| compound | system | method | remark | result |
|---|---|---|---|---|
| CH₃N(CH₂)CH₂ adsorbed on the Mo (110) facet | - | optB88-vdW//rev-vdW-DF2 | the same calculation in rev-vdW-DF2 missed its lab check | E_f [CH₄(g)/NH₃(g)/H₂(g) reference] 1.69 eV |
| pristine iridium (111) substrate | N atom (in C6H18HfN3; bonded to 2 C and Hf) of the adsorbed product of the step Hf(NMe2)4 → Hf(NMe2)3* + NMe2*, adsorbed at an areal density of 0.98/nm² | r2SCAN+rVV10 | the product may have lower forms | interatomic distance between bonded N and C atoms 1.45 Å; interatomic distance between bonded N and Hf atoms 2.05 Å; z − z(top heavy atom of the adsorbate-free surface) 3.9 Å |